At the SCAN+rVV10 level, Zr-site Pb (Pb(Zr)) in Hf₃Zr₂CN₄ (C2/m, no. 12) (1 out of 6) shows an electronic density of states near the Fermi level (within about 0.4 eV) of 0.257 states/eV per atom.

According to PBEsol, In-site Ge (Ge(In)) in Cu-In compound CuIn (P6₃/mmc, no. 194) (1 out of 12) (remark: doubtful) has an electronic density of states near the Fermi level (within about 0.4 eV) of 0.367 states/eV per atom.

According to HSE12s, a neutral Rh-on-Al antisite in RhCoAl2 (Fm-3m) (32-atom cell) has an electronic density of states near the Fermi level (within about 0.4 eV) of 0.267 states/eV per atom.

At the BEEF-vdW level, neutral Mo on the Ta site (Mo(Ta)) (next to 2 Mo, 2 Ta and 4 W) in Ta-W-Mo compound Ta₃W₃Mo₂ (Amm2, no. 38) (32 atoms/cell) shows an electronic density of states near the Fermi level (within about 0.4 eV) of 0.540 states/eV per atom.

According to r2SCAN+SOC, P-site C (C(P)) (3-fold site) in magnesium copper zinc phosphide Mg₃Cu₂Zn₂P₄ (P3̄m1, no. 164) (1 out of 12) has an electronic density of states near the Fermi level (within about 0.4 eV) of 0.092 states/eV per atom.

According to GAM, a neutral Ta-site vacancy (V(Ta)) in a sheet of Ta₂MoS₅Se (36 atoms/cell) has an electronic density of states near the Fermi level (within about 0.4 eV) of 0.532 states/eV per atom, an electron spin polarization in an energy window around EF of -8.05 %, a cell spin magnetic moment of 2.34 μB and a maximum atom-resolved spin moment of 0.323 μB.

According to PBEsol, the Pd-Cu-Sn compound Pd₄CuSn (C2/m, no. 12) has an electronic density of states near the Fermi level (within about 0.4 eV) of 0.479 states/eV per atom.

At the r²SCAN level, the Pd-Cu compound PdCu₅ (Cmmm, no. 65) shows an electronic density of states near the Fermi level (within about 0.4 eV) of 0.300 states/eV per atom.

According to r2SCAN+D3(BJ)-ATM, In-site Tl (Tl(In)) in Ti₄InN₂S (P6̄m2, no. 187) (1 out of 4) has an electronic density of states near the Fermi level (within about 0.4 eV) of 0.482 states/eV per atom.

At the optPBE-vdW level, a neutral Bi-site vacancy (V(Bi)) (site 1 of 2) in La₈SiBi₅ (I4̄, no. 82) (28 atoms/cell) shows an electronic density of states near the Fermi level (within about 0.4 eV) of 1.057 states/eV per atom.

According to LDA, vanadium-site Sc (Sc(V)) in D022 VAl₃ (I4/mmm, no. 139) (1 out of 9) has an electronic density of states near the Fermi level (within about 0.4 eV) of 0.321 states/eV per atom.

At the HSE06 level, Mg substituting for Nb (site 2 of 2) in monoclinic NbTe2 (C2/m) (1 in 9) shows an electronic density of states near the Fermi level (within about 0.4 eV) of 0.377 states/eV per atom.

At the PBEsol level, a neutral Ga-site vacancy (V(Ga)) in In-Ga-Sn compound In₉Ga₂Sn (Pmmm, no. 47) (24 atoms/cell) shows an electronic density of states near the Fermi level (within about 0.4 eV) of 0.448 states/eV per atom.

According to LDA, the La-Co-Al-Sn compound La₃CoAl₃Sn₂ (P31m, no. 157) (remark: doubtful: the average over energy may be far from the value at the Fermi level itself, and can even change the other way) has an electronic density of states near the Fermi level (within about 0.4 eV) of 0.589 states/eV per atom.

At the HSE06 level, O-site N (N(O)) (next to 4 Sr) in strontium ruthenium oxide Sr₂Ru₂O₇ (I4₁/amd, no. 141) (1 out of 28) shows an electronic density of states near the Fermi level (within about 0.4 eV) of 0.192 states/eV per atom, an electron spin polarization in an energy window around EF of -99.96 % and a maximum atom-resolved spin moment of 1.758 μB.

At the SCAN+rVV10 level, BeSnPBi (Cc, no. 9) shows an electronic density of states near the Fermi level (within about 0.4 eV) of 0.061 states/eV per atom.

At the PBEsol level, the Sr-La-Au compound SrLa₅Au₆ (Cmmm, no. 65) shows an electronic density of states near the Fermi level (within about 0.4 eV) of 0.856 states/eV per atom, a G_VRH of 20.32 GPa, a Young's modulus (Voigt–Reuss–Hill average) of 55.51 GPa, a VRH Poisson's ratio of 0.366, a polycrystalline longitudinal elastic wave velocity vl of 3.027 km/s and a transverse wave speed cT in a polycrystalline solid of 1.391 km/s.

At the HSE06 level, the Nb-Ag-In compound NbAgIn (Cmcm, no. 63) shows an electronic density of states near the Fermi level (within about 0.4 eV) of 0.579 states/eV per atom.

At the PBEsol level, Ni-site Au (Au(Ni)) (6-fold site) in Ca-Ni-In compound CaNi₅In (C2/m, no. 12) (1 out of 30) shows an electronic density of states near the Fermi level (within about 0.4 eV) of 1.026 states/eV per atom, an electron spin polarization in an energy window around EF of -18.17 %, a cell spin magnetic moment of 4.969 μB and a maximum atom-resolved spin moment of 0.315 μB.

According to PBEsol, neutral Rh on the Au site (Rh(Au)) (next to 6 Rh and 8 Zn) in Rh-Au-Zn compound Rh₂Au₃Zn₄ (P3̄m1, no. 164) (36 atoms/cell) has an electronic density of states near the Fermi level (within about 0.4 eV) of 0.277 states/eV per atom.

At the r²SCAN level, a neutral As-site vacancy (V(As)) in ZnMnAsO (P4/nmm, no. 129) (32 atoms/cell) shows an electronic density of states near the Fermi level (within about 0.4 eV) of 0.212 states/eV per atom, an electron spin polarization in an energy window around EF of 31.86 % and a maximum atom-resolved spin moment of 4.193 μB.

At the r2SCAN+SOC level, Pd-site Pt (Pt(Pd)) (15-fold site) in V-Pd compound V₃Pd₄ (Cmmm, no. 65) (1 out of 16) shows an electronic density of states near the Fermi level (within about 0.4 eV) of 0.854 states/eV per atom.

According to HSE12s, a neutral B interstitial in Au2Cu4Sn3Bi3 (P3m1) (36-atom cell) has an electronic density of states near the Fermi level (within about 0.4 eV) of 0.322 states/eV per atom.

According to optPBE-vdW, a neutral Rh-on-Y antisite in YSc2Rh3 (P4/mmm) (24-atom cell) has an electronic density of states near the Fermi level (within about 0.4 eV) of 0.594 states/eV per atom.